Simulation summary

- CaOSnSr₂ in P4/mmm, tetragonal: SCAN (remark: doubtful: the cell and its end members may not have kept one structure) energy of mixing ΔE_mix (reference states: Ca₃SnO and Sr₃SnO, both in space group Pm3̄m) 22.33 meV/atom